Simulation summary

formula; space group; functional; width W of the frontier d bands [eV]; strongest hopping in the frontier d bands [eV]; spread of the frontier d orbitals' levels [eV]; repulsion U in the frontier d bands by constrained RPA [eV]; Hund's coupling J in the frontier d bands by constrained RPA [eV]; ratio U/W of the frontier d bands by constrained RPA
potassium molybdenum oxide (KMoO3); Pm-3m, no. 221; DFT (PBEsol); 3.94; 0.433; 0.00; 2.7; 0.28; 0.68